Compound, Symmetry, System, Method, Remark, Result
RuPt2Cd, #123, -, PET-OMAD-S (machine-learned potential), -, V/N 15.4 Å3/atom
Ti4ZnInN2, #187, -, PBEsol, without LO-TO splitting, highest Γ-point phonon frequency 614 cm-1
TaZrC, #156, -, r2SCAN, -, density of states within about 0.2 eV of the Fermi energy 0.944 states/eV per atom; mean magnitude of the group velocity on the Fermi surface 2.938 10⁵ m/s; unscreened plasma energy averaged over polarisation directions 4.425 eV; in-plane Drude plasma frequency 4.441 eV; free-carrier plasma energy in the c direction 4.391 eV; direction-averaged resistivity scaling figure of merit (ρ0λ) 8.737 10⁻¹⁶ Ω m²
ordered In0.5Ga0.5BP2, #38, -, r2SCAN, -, formation enthalpy -0.12 eV per atom
In6WO12, R-3, +1.5% biaxial strain in the (0001) plane, r2SCAN, -, "wavenumber of the lowest-lying optical phonon at the Brillouin zone centre (negative if imaginary) 84.79 cm-1; relative permittivity εr (electronic contribution, averaged over directions) 4.855; isotropically averaged refractive index n(λ → ∞) 2.204; Δn (ne − no) -0.059"
Ta3V3Se4, Amm2, -, r2SCAN+rVV10, -, density ρ 9.385 g/cc; average nearest-neighbor distance 2.602 angstrom; lattice constant a 4.622 angstrom; b-axis lattice constant 4.622 angstrom; cell length c 16.76 angstrom; average distance between Ta and its 10 nearest neighbours 2.788 angstrom
CaCsSCl, R3m, -, rVV10, -, shear modulus (VRH average) 15.45 GPa; Hill Young's modulus EH 39.69 GPa; elastic tensor component C11 48.03 GPa; elastic tensor component C12 21.48 GPa; elastic tensor component C13 19.37 GPa
Y3GaAlSb5, #160, -, AM05, doubtful: the gap is so narrow that the bands may be inverted, hole eff. mass (directional harmonic avg.) 0.125 m_0
BaSr4Mg, #123, -, HSE03, -, V/N 52.2 Å3/atom
Li3NbS3Te, #160, "biaxial ε∥ = +1%, (0001) plane", r2SCAN, -, static k value 4.4
V6AlGe, #38, -, r2SCAN+rVV10, doubtful: it includes the strain energy of another functional's geometry, formation enthalpy -0.27 eV per atom
La3Ga2, #139, -, HSEsol, -, calculated band-gap energy 0.00 eV
Cu5Ga, #65, "(001) in-plane biaxial strain of +2%, no out-of-plane cell relaxation", rVV10, -, density of states within about 0.2 eV of the Fermi energy 0.319 states/eV per atom
TaVMo2, #12, -, PBEsol, -, wavenumber of the lowest-lying optical phonon at the Brillouin zone centre (negative if imaginary) 154.9 cm-1; electron-phonon coupling constant λ 0.336; electronic mean free path ℓ at 300 K 11.03 nm
Si5C, #119, "biaxial ε∥ = +2.25%, (001) plane", r2SCAN, -, density of states within about 0.2 eV of the Fermi energy 0.026 states/eV per atom; strain energy Es 11.04 meV atom⁻¹; average in-plane stress (tensile positive) 4.665 GPa
La5Si2O12, C2/m, -, r2SCAN, -, average distance between La and its 6 nearest neighbours 2.446 angstrom